First-principles data

Calculations on rhombohedral ZnSc2O (space group R-3m, rhombohedral) with BEEF-vdW yield a formation energy of -1.59 eV per atom.

With vdW-DF, we obtain for hexagonal CrN2 (chromium dinitride) (space group P-6m2, hexagonal) a volume of 8.2 Å³ per atom.

With Stillinger-Weber (force field), we obtain for trigonal Zn5HgSe3Te3 (space group P3m1, trigonal) a volume of 26.4 Å³ per atom.

With MS0, we obtain for trigonal ZrP2O6F2 (space group P-3m1, trigonal) (remark: doubtful) a hole mass (harmonic mean over directions) of 2.244 m_e.

With rMS-RPBEl, we obtain for URhP2 (space group P4/nmm) (remark: doubtful: it includes the strain energy of another functional's geometry) a formation energy of -0.73 eV per atom.

With DFT (PBEsol), we obtain for tetragonal Ba4SbTe2Cl (space group I4/mmm, tetragonal) a bulk modulus of 29 GPa.

With DFT (PBEsol), we obtain for ScNb2O6 (space group P21) (+1% uniaxial strain along [100]) a volume of 11.8 Å³ per atom.

With BEEF-vdW, we obtain for hexagonal Fe3Cu (space group P6_3/mmc, hexagonal) a magnetic moment of 1.43 μB per atom.

Calculations on trigonal Ge3Si4C5 (space group P3m1, trigonal) with PET-OMat-S (machine-learned potential) yield a lowest optical phonon at the zone centre (negative if imaginary) of -36.65 cm⁻¹.

With PBEsol+DMFT, we obtain for tetragonal Pd5ZnBi (space group P4/mmm, tetragonal) ((001) in-plane biaxial strain of +1%) a largest lasting moment of a d shell in the paramagnet of 0.016 μB, a largest instantaneous moment of a d shell of 0.606 μB and a mass enhancement of the quasiparticles of 1.024.

With PET-OMat-S (machine-learned potential), we obtain for Nb4TaC5 (space group I4/m) a bulk modulus of 291 GPa.

Calculations on cubic CrGa (space group Fd-3m, cubic) (in the CrAl lattice) with mBEEF yield a largest spin moment on one atom of 3.342 μB.

Calculations on Sc3TaCo4 (space group P4/mmm) (+2% biaxial strain in the (001) plane, other dimensions held) with TPSS yield a density of states within about 0.2 eV of the Fermi level of 0.968 states/eV per atom.

With DFT (r2SCAN), we obtain for monoclinic MgPbSn2Se4 (space group P2/m, monoclinic) a volume of 26.4 Å³ per atom.

With rev-vdW-DF2, we obtain for trigonal TiPt2S2Se4 (space group P3m1, trigonal) a volume of 20.7 Å³ per atom.

Calculations on alpha-CF4 (space group C2/c) (at 6 GPa) with MN12-SX yield a calculated smallest direct gap of 13.05 eV.